DFT results

formula, space group, theory, DOS near E_F (about ±0.2 eV) [states/eV per atom], Fermi-surface average of v_F [10⁵ m/s], spin polarization P close to the Fermi level [%], largest atomic spin magnetic moment [Bohr magnetons], expt.
Ni, Fm-3m, PW91, 1.616, 2.895, -78.98, 0.633, "ordered moment 0.6 μB (fcc, for Ni, 0 K, neutron diffraction)"